We ran PBEsol on neutral antisite nitrogen on the carbon sublattice in Ti3NbC2N2 (space group Cmmm) (32-atom cell, from the pure elements) and found that its ΔE_f is -1.6 eV.